Simulation summary

We ran r²SCAN on r²SCAN+rVV10 geometries on a C atom (in C6H16HfN2O; bonded to 3 H and C; one of 2 alike) of the adsorbed product of the step O-Hf(NEtMe)3* + O → O-HfO(NEtMe)2* + NEtMe (earlier: Hf(NEtMe)4 binds at O-H and loses NEtMe as HNEtMe) on α-cristobalite SiO2(101) with 4.9 single silanols per nm² (coverage 0.61 per nm²) (remark: the product may have lower forms) and found that its Bader charge of C (ground state) is 0.03 e, its Bader charge of C (with the core hole, counting its charge) is -1.09 e and its adsorbate's gain of Bader electrons with the core hole (which overstates the charge transfer) is 0.08. We ran r²SCAN on r²SCAN+rVV10 geometries on a C atom (bonded to 3 C, and to Hf of the surface) of intact adsorbed Ru(EtCp)2 on pristine (001) facet of m-HfO$_{2}$ (surface coverage 0.95 nm⁻²) (remark: the surface is metastable, as it has a lower form; partly dissociated, with a bond stretched by over 18%; a bond of the surface opens) and found that its Bader charge of C (ground state) is -0.03 e.